{"compound": "Be1 Cs4 Sb2", "space_group": "R-3m", "method": "r2SCAN+rVV10", "effective hole mass parallel to the ab plane [mₑ]": 2.0, "hole effective mass along [001] [mₑ]": 1.5}